Calculated properties

r²SCAN run on monoclinic InPt₂Y (010) surface in P2₁/m, 10.9 Å slab (remark: doubtful) finished: density of states within about 0.2 eV of the Fermi level = 0.485 states/eV per atom
PBEsol run on Sc2MnNiO6 in P21/c, (010) surface, 10.7 Å film (remark: not the ground state) finished: magnetic moment = 0.5 μB/atom
rVV10 run on trigonal TaSnTiSe₆ in P3m1, substitutional P impurity at the Se site (P_Se) (site 6 of 6), on 1 of 24 sublattice sites finished: density of states within about 0.4 eV of the Fermi level = 0.399 states/eV per atom
r2SCAN+SOC run on tetragonal WGe₂ in I4/mmm, substitutional Pb impurity at the W site (Pb_W), 11.1% Pb substitution finished: density of states within about 0.4 eV of the Fermi level = 0.271 states/eV per atom
r²SCAN run on monoclinic SnPb₄STe₄ (010) surface in Cm, 6.9 Å slab finished: theoretical band gap = 0.4 eV
HSE06 run on Zr15C10N2O3 in P-1, far pair (remark: doubtful: it includes the strain energy of another functional's geometry) finished: interaction energy of the pair (negative for attraction) = -0.054 eV
MVS run on trigonal Cu₂YAs₂ in P3̄m1, neutral Y vacancy defect (Vac_Y), supercell size: 30 atoms finished: density of states within about 0.4 eV of the Fermi level = 0.529 states/eV per atom
r²SCAN run on Hf3Ge2 in P4/mbm, Ta substituting for Hf (6-fold site), 8.33% Ta finished: lattice constant a = 7.098 Å, lattice constant c = 3.673 Å, mean distance from the doped site to its 6 nearest neighbours = 2.759 Å, change in volume per atom = -1.300 %
r²SCAN run on tetragonal ZnPd₄Ca₂Sb₃ in P4̄m2, neutral Pd vacancy defect (Vac_Pd) (site 1 of 3), relative to the pure elements, supercell of 30 atoms finished: formation energy = 1.1 eV
r²SCAN run on monoclinic AlIn₂Sc₄N₇ in Cm, neutral In vacancy defect (Vac_In) (site 2 of 2), supercell size: 42 atoms (remark: doubtful: the moment doesn't fit the electron count, so bands are partly filled on this k-mesh) finished: theoretical widest gap near the Fermi level = 1.271 eV, theoretical gap between filled and empty levels = 0.000 eV
MACE-MPA-0 (machine-learned potential) run on tetragonal Al₂ScSi in P4/mmm, substitutional Ga impurity at the Al site (Ga_Al), on 1 of 16 sublattice sites finished: substitution energy = -0.1 eV
HSE06 run on TaCr3S8 in R-3m, neutral S vacancy (next to 3 Cr), 24-atom cell finished: net spin moment of the cell = 16 μB, largest spin moment on one atom = 2.897 μB
PBEsol run on orthorhombic FeVTa in Imma finished: elastic Debye temperature = 381.0 K
r²SCAN run on monoclinic Au₆Pd₂Cr (001) surface in C2/m, 6.1 Å slab (remark: not the ground state) finished: magnetic moment = 0.4 μB/atom
OFR2 run on tetragonal NiPt₄Ca₂Ge₃ in P4̄m2 finished: density of states within about 0.4 eV of the Fermi level = 0.639 states/eV per atom
PBEsol run on ordered Hf₀.₅Zr₀.₅STe, neutral Hf vacancy defect (Vac_Hf) in a sheet, supercell size: 36 atoms finished: work function = 5.6 eV
HSE06 run on monoclinic GaAl₂ZnTi₂ in P2/m finished: volume = 15 Å³/atom
r²SCAN run on hexagonal ordered SrZnGe₀.₅Sn₀.₅ in P6̄m2, substitutional Si impurity at the Ge site (Si_Ge), on 1 of 4 sublattice sites finished: density of states within about 0.4 eV of the Fermi level = 0.261 states/eV per atom
EAM (force field) run on orthorhombic AuPtCu₇ in Imm2 finished: bulk modulus = 101 GPa
optB88-vdW run on rhombohedral Sb₃Se₂ in R3̄m, neutral Sb vacancy defect (Vac_Sb) (3-fold site), 35-atom host supercell, Sb-rich regime (remark: doubtful: it includes the strain energy of another functional's geometry) finished: formation energy = 1.0 eV
GAM run on cubic antiperovskite SnBa₃O, substitutional Br impurity at the O site (Br_O), on 1 of 8 sublattice sites (remark: doubtful) finished: net spin moment of the cell = 0.023 μB, largest spin moment on one atom = 0.000 μB
HSE06 run on trigonal Al₉Cu₂Pt₄ in P3m1, neutral Al vacancy defect (Vac_Al) (site 8 of 9), supercell size: 45 atoms finished: density of states within about 0.4 eV of the Fermi level = 0.181 states/eV per atom
LDA run on monoclinic Hg₂CdSeTe₂ in Cm, neutral Cd self-interstitial (Cdᵢ), supercell size: 36 atoms (remark: doubtful) finished: net spin moment of the cell = 0.000 μB
r²SCAN run on tetragonal Ga₃Ti₂ (110) surface in P4/m, 13.2 Å slab finished: work function = 3.8 eV
HSE06 run on Pd₂CrO₆, 2D slab finished: ionization potential = 9.0 eV
HISS run on tetragonal Ni₂PtMnN in P4/mmm, substitutional Cr impurity at the Mn site (Cr_Mn), on 1 of 8 sublattice sites (remark: doubtful) finished: net spin moment of the cell = 7.843 μB
GAM run on Sc2S in P63mc, Se substituting for S, 1 in 8 (remark: doubtful: it includes the strain energy of another functional's geometry) finished: substitution energy = 0.9 eV
SevenNet-0 (machine-learned potential) run on monoclinic BiLuO₄ in P2₁/c finished: shear modulus (Hill average) = 41.34 GPa, Young's modulus (Hill average) = 107.9 GPa, Poisson's ratio (Hill average) = 0.305, longitudinal speed of sound in a polycrystal = 4.059 km/s, transverse speed of sound in a polycrystal = 2.151 km/s, elastic Debye temperature = 297.9 K
HSE06 run on hexagonal Al₃CuTi₂ (101̄0) surface in P6₃/mmc, 4.4 Å slab finished: work function = 4.1 eV
PBEsol run on ordered Hf₀.₅Zr₀.₅S₂, neutral Hf vacancy defect (Vac_Hf) in a sheet, supercell size: 24 atoms finished: electron affinity = 5.2 eV
LDA run on trigonal Sn₂In₆Mg (101̄1) surface in P3̄m1, 8.2 Å slab finished: work function = 4.0 eV
r²SCAN run on rhombohedral Sc₂C₃N₆ in R3̄c, substitutional Ti impurity at the Sc site (Ti_Sc), on 1 of 8 sublattice sites finished: net spin moment of the cell = 1 μB